Simulation summary

At the DFT (LDA) level, CuNi5Sb2 (I4/mmm) (remark: doubtful: it includes the strain energy of another functional's geometry) shows an energy of formation of -0.11 eV/atom.
According to r²SCAN+D3(BJ), C10H8As3O6V (C2) has an energy of formation of -0.23 eV/atom.
According to r²SCAN+D3(BJ), triclinic GaHgCl₄ (P1̄) (uniaxially strained by -1.2% along [100]) has an energy relative to the unstrained cell of 0.344 meV/atom and a uniaxial stress, positive in tension of -0.234 GPa.
According to vdW-DF2, rhombohedral LaFAt₂ (R3m) has a calculated smallest direct gap of 1.895 eV.
According to hybrid DFT (HSE06), trigonal Ni₇PtGe₄ (P3̄m1) has an energy of formation of -0.33 eV/atom.
At the SevenNet-l3i5 (machine-learned potential) level, hexagonal In₃AuPt₂Y₃ (P6̄2m) shows a lowest optical phonon at the zone centre (negative if imaginary) of 55.97 cm⁻¹.
At the SevenNet-0 (machine-learned potential) level, rhombohedral CoRu₇ (R3̄m) shows an elastic constant C11 of 392.6 GPa, an elastic constant C12 of 327.1 GPa, an elastic constant C13 of 282.0 GPa, an elastic constant C33 of 396.6 GPa and an elastic constant C44 of 11.83 GPa.
According to GFN1-xTB (tight binding), 1T-niobium diselenide (uniaxially strained by -2.4% along [112̄0]) has a density of states within about 0.2 eV of the Fermi level of 1.181 states/eV per atom, a mean Fermi velocity of 2.167 10⁵ m/s, an energy relative to the unstrained cell of 1.102 meV/atom and a uniaxial stress, positive in tension of -0.969 GPa.